Formula & System & Functional & Remark & Result \\
\hline
hexagonal AlN (P63mc) with S substituting for 2.78% of the N atoms (1.3×10²¹ cm⁻³) & supercell with periodic neutral dopants, lattice constants from r2SCAN for the undoped host, m site, no spin-orbit & LAK on r2SCAN geometries & not checked against measurements & doping-induced shift of the lowest majority-spin CBM sublevel -1.497 eV; fraction of the majority-spin conduction-band-edge spectral weight in the lowest of its split levels 14 %; doping-induced shift of the second-lowest sublevel of the split conduction band edge (majority spin) 0.087 eV; SW of the second-lowest conduction-band-edge sublevel, majority spin 77 % \\
AlSb (F-43m) with Ge replacing 3.12% of the Al atoms (5.4×10²⁰ cm⁻³) & periodically arranged neutral impurities, cell dimensions from r2SCAN+rVV10 for the undoped crystal, no spin-orbit interaction & r2SCAN & not checked against measurements & doping-induced shift of the lowest sublevel of the split E$_{c}$ (minority spin, ↓) -0.439 eV; minority-spin spectral weight of the lowest CBM sublevel 10 %; ΔE on doping, 2nd-lowest split CBM level (minority spin) 0.013 eV; minority-spin spectral weight of the second-lowest level of the split conduction band edge 88 % \\
BP (F-43m) with C replacing 1.56% of the B atoms (6.7×10²⁰ cm⁻³) & non-SOC calculation, ordered array of neutral impurities, host at its undoped r2SCAN lattice constants & r2SCAN & not checked against measurements & E(lowest split CBM level, doped) − E$_{CBM}$(undoped) -0.096 eV; spectral weight of the lowest sublevel of the split CBM 84 %; shift of the second-lowest split CBM level upon doping 0.064 eV; CB-edge spectral weight in the 2nd-lowest split level 11 % \\
hexagonal SiC (4H, P6₃mc) with 3.0×10²¹ S atoms/cm³ occupying 6.25% of the Si positions & charge-neutral periodic doping, quasicubic site bonded to 4 carbon atoms, cell fixed to the undoped r2SCAN lattice, dopant site symmetry m, no spin-orbit interaction & HSE06 on r2SCAN geometries & not checked against measurements & E(lowest split CBM level, doped) − E$_{CBM}$(undoped) -0.269 eV; spectral weight of the lowest sublevel of the split CBM 24 %; shift of the second-lowest split CBM level upon doping -0.095 eV; CB-edge spectral weight in the 2nd-lowest split level 19 %; 3rd-lowest CBM sublevel shift (doped minus undoped) -0.045 eV; share of spectral weight in the third-lowest sublevel of the split CBM 25 % \\
BAs (F-43m) with O replacing 1.56% of the As atoms (5.7×10²⁰ cm⁻³) & neutral dopants in a periodic supercell, undoped r2SCAN lattice parameters, C$_{2v}$ site symmetry, without SOC & LAK on r2SCAN geometries & not checked against measurements; another form is close in energy, and other methods may prefer it; the conduction band edge is ill-defined & doping-induced shift of the lowest sublevel of the split E$_{c}$ (minority spin, ↓) -0.259 eV; minority-spin spectral weight of the lowest CBM sublevel 25 %; ΔE on doping, 2nd-lowest split CBM level (minority spin) 0.042 eV; minority-spin spectral weight of the second-lowest level of the split conduction band edge 30 %; change on doping of the energy of the third-lowest level split off the conduction band edge, minority-spin channel 0.206 eV; percentage spectral weight of the third-lowest split CBM level, minority-spin channel 41 % \\
AlSb:Si (F-43m, [Si] = 1.1×10²¹ cm⁻³, 6.25% of the Al sublattice) & periodically arranged neutral impurities, cell dimensions from r2SCAN+rVV10 for the undoped crystal, no spin-orbit interaction & HSE06 on r2SCAN geometries & not checked against measurements; its carriers are neither clearly free nor bound; the conduction band edge is ill-defined & doping-induced shift of the lowest sublevel of the split E$_{c}$ (minority spin, ↓) -0.208 eV; minority-spin spectral weight of the lowest CBM sublevel 53 %; ΔE on doping, 2nd-lowest split CBM level (minority spin) 0.073 eV; minority-spin spectral weight of the second-lowest level of the split conduction band edge 45 % \\
2H-MoSe2 (P63/mmc) with C on 2.08% of the Se sites (6.7×10²⁰ cm⁻³) & bulk layered crystal, periodic array of neutral dopants, at the undoped r2SCAN+rVV10 lattice, no spin-orbit coupling & r2SCAN on r2SCAN+rVV10 geometries & not checked against measurements & E(lowest split CBM level, doped) − E$_{CBM}$(undoped) -0.408 eV; spectral weight of the lowest sublevel of the split CBM 10 %; shift of the second-lowest split CBM level upon doping 0.048 eV; CB-edge spectral weight in the 2nd-lowest split level 80 % \\
InGaZnO$_{4}$ (space group R3m) doped with 1.4×10²¹ cm⁻³ As on 11.1% of the Zn sites & crystal whose Ga and Zn sit in distinct layers, charge-neutral dopants in a periodic supercell, lattice of the undoped host from r2SCAN, local symmetry 1, spin-orbit omitted & r2SCAN & not checked against measurements; another form is close in energy, and other methods may prefer it & E(lowest split CBM level, doped) − E$_{CBM}$(undoped) -1.154 eV; spectral weight of the lowest sublevel of the split CBM 23 %; shift of the second-lowest split CBM level upon doping 0.271 eV; CB-edge spectral weight in the 2nd-lowest split level 73 % \\
AlAs (F-43m) with Te replacing 3.12% of the As atoms (6.8×10²⁰ cm⁻³) & non-SOC calculation, ordered array of neutral impurities, host at its undoped r2SCAN lattice constants & LAK on r2SCAN geometries & not checked against measurements & E(lowest split CBM level, doped) − E$_{CBM}$(undoped) -0.146 eV; spectral weight of the lowest sublevel of the split CBM 33 %; shift of the second-lowest split CBM level upon doping 0.000 eV; CB-edge spectral weight in the 2nd-lowest split level 67 % \\
hexagonal GaN (P63mc) with Cl substituting for 6.25% of the N atoms (2.7×10²¹ cm⁻³) & non-SOC calculation, ordered array of neutral impurities, host at its undoped r2SCAN lattice constants & LAK on r2SCAN geometries & not checked against measurements; the structure may be peculiar to so small a cell; the conduction band edge is ill-defined & E(lowest split CBM level, doped) − E$_{CBM}$(undoped) -1.132 eV; spectral weight of the lowest sublevel of the split CBM 37 %; shift of the second-lowest split CBM level upon doping 0.483 eV; CB-edge spectral weight in the 2nd-lowest split level 58 % \\
2H-WS$_{2}$ (P63/mmc) with a substitutional Ti_W density of 7.7×10²⁰ cm⁻³ (4.17% of the W sublattice) & layered bulk crystal, periodic neutral dopants, pristine r2SCAN+rVV10 cell, no SOC & r2SCAN on r2SCAN+rVV10 geometries & not checked against measurements; its carriers just fill a band of the ordered array, and might be free in a random alloy & E(lowest split CBM level, doped) − E$_{CBM}$(undoped) 0.030 eV; spectral weight of the lowest sublevel of the split CBM 58 %; shift of the second-lowest split CBM level upon doping 0.100 eV; CB-edge spectral weight in the 2nd-lowest split level 38 % \\
C-doped cubic BN (F-43m) with 3.12% of the B sites substituted (2.7×10²¹ cm⁻³) & neutral dopants in a periodic supercell, lattice constants fixed at the undoped r2SCAN values, 3m site symmetry, without SOC & HSE06 on r2SCAN geometries & not checked against measurements & doping-induced shift of the lowest majority-spin CBM sublevel -2.560 eV; fraction of the majority-spin conduction-band-edge spectral weight in the lowest of its split levels 8 %; doping-induced shift of the second-lowest sublevel of the split conduction band edge (majority spin) 0.033 eV; SW of the second-lowest conduction-band-edge sublevel, majority spin 66 %; third-lowest conduction band edge sublevel shift on doping (majority spin) 0.461 eV; share of spectral weight in the third-lowest sublevel of the split CBM, majority spin 24 % \\